DFT results

Calculations on tetragonal NiFePa₂O₈ (I4̄) with r2SCAN+U yield a sizes of spin moments (with spin-orbit coupling, Ni) of 1.98 μB, a sizes of spin moments (with spin-orbit coupling, Fe) of 3.85 μB and a net spin moment (with spin-orbit coupling) of 2.00 μB per formula unit.
With DFT (r2SCAN), we obtain for monoclinic Ag₈Au₃ (C2/m) a permittivity at 633 nm (ε1) of -17 and a permittivity at 633 nm (ε2) of 2.2.
Calculations on SrBe13 (Fm-3c) with DFT (r2SCAN) yield a shear modulus of 120 GPa, a Young's modulus of 254 GPa, a Poisson ratio of 0.06, a density of 2.41 g/cm³, a hydrostatic bulk modulus of 95.9 GPa and a universal anisotropy index of 0.01. As measured, SrBe13 (Fm-3c) has a density of 2.378 g/cm³ (X-ray density).
Calculations on hexagonal Nb₄CuInC₂ (P6̄m2) with DFT (r2SCAN) yield an elastic constant (C11) of 320 GPa, an elastic constant (C12) of 119 GPa, an elastic constant (C13) of 122 GPa, an elastic constant (C33) of 280 GPa and an elastic constant (C44) of 101 GPa.
With DFT (r2SCAN), we obtain for CuIn4 (I4/mmm) a states at the Fermi level per eV per atom of its element (Cu 3d) of 0.065, a states at the Fermi level per eV per atom of its element (In 5s) of 0.065 and a states at the Fermi level per eV per atom of its element (In 5p) of 0.32.
With r2SCAN + spin-orbit coupling, we obtain for monoclinic C₄H₅AgN₂ (P2₁/c) a valence spin splitting of 0.00 meV, a valence spin splitting coefficient α of 0.00 eV Å, a conduction spin splitting of 0.00 meV and a conduction spin splitting coefficient α of 0.00 eV Å.
Calculations on hexagonal SrCdSi (P6₃/mmc) with hybrid DFT (HSE06) yield a calculated band gap of 0.00 eV.
With hybrid DFT (HSE06), we obtain for tetragonal Ag₂PO₄ (I4/mmm) a calculated gap of one spin of 2.83 eV.
Calculations on rhombohedral FeNb₃(PO₄)₆ (R3) with r2SCAN+U yield an electron mass (in the ab plane) of 44 m_e and an electron mass (along c) of 28 m_e.
Calculations on orthorhombic YbRhO₃ (Cmcm) with DFT (r2SCAN) yield a nearest neighbours (Rh–O) of 2.00 Å and a nearest neighbours (Yb–O) of 2.20 Å.
Calculations on orthorhombic Tl₂Ag₂TiSe₄ (C222) with r2SCAN+rVV10 shifted to the HSE06 gap yield a calculated onset above band gap of 0.38 eV, an onset of direct absorption at 10 per μm of 2.43 eV, a direct absorption at 589 nm of 0.00 per μm and an efficiency of an ideal solar cell 0.5 μm thick by direct absorption of 13.5 %.
Calculations on monoclinic Sr₃Mg₂Ag₄ (C2/m) with DFT (r2SCAN) yield a volume of 27.8 Å³ per atom.